Calculated properties

- Mg4AuHg [Pmc2_1, orthorhombic]: DFT-r2SCAN mean atomic volume 19.9 Å3/atom
- AgGa(SO4)2 [C2/m, monoclinic]: DFT-HSE06 ΔHf -1.38 eV per atom
- Ga4GeSb2Te [I-42m, tetragonal]: DFT-r2SCAN ρ 5.42 g/cm^3, E_compound − E_competing phases 5 meV/atom, cohesive energy per atom 3.06 eV per atom
- α-NbO(PO4): DFT-r2SCAN compression modulus 60 GPa
- GeSeS [I212121], temperature: 900, bands: hse06, carriers: holes, doping: 19: r2SCAN's bands fitted to HSE06's (with spin-orbit coupling) HSE06+SOC band gap of the bands used 2.67 eV
- GaMo4Te4Se4(100) slab [F-43m, cubic]: DFT-r2SCAN surface formation energy 0.32 J/m²
- ZnGaPS [R3m, rhombohedral]: r2SCANh calculated E_gap 2.63 eV
- Co2GeAs(010) slab [P2_1/c, monoclinic], ISPIN = 1: DFT-PBEsol surface formation energy 1.85 J/m²